Computed values

With ωB97X-D3(BJ), we obtain for the product complex for the gas-phase ligand-exchange reaction InCl₃ + In(CH₃)₃ → In(CH₃)Cl₂ + In(CH₃)₂Cl (singlet spin state) a r_In–Cl (bond formed during the reaction) of 2.59 angstrom and a Mayer bond order (MBO) of the In–Cl bond created during the reaction of 0.45.